Compound	Symmetry	Functional	Remark	Alloy formation enthalpy from the Pm-3m parent compounds CsPbBr3 and CsSnBr3 [meV atom⁻¹]
Br12Cs4PbSn3	No. 229	DFT-PBEsol	doubtful: the cell and its end members may not have kept one structure	0.874